DFT results

With r²SCAN, we obtain for Sc$_2$TaRu$_3$ [No. 65] a ⟨V$_{Bader}$⟩(Sc) of 9.8 Å3, a ⟨V$_{Bader}$⟩(Ta) of 13.7 Å3 and a ⟨V$_{Bader}$⟩(Ru) of 21.0 Å3.
Calculations on PdCuAu$_4$ [No. 12] with r²SCAN yield a plasma frequency of 7.08 eV, a root mean square (RMS) electron velocity on the Fermi surface of 10.7 ×10⁵ m/s, a ρ$_0$ × λ of 10.9 ×10⁻¹⁶ Ω m², a ħω_p,min of 6.68 eV, an ω$_p$,max of 7.36 eV and a resistivity–mean free path product along the best axis of 10.5 ×10⁻¹⁶ Ω m².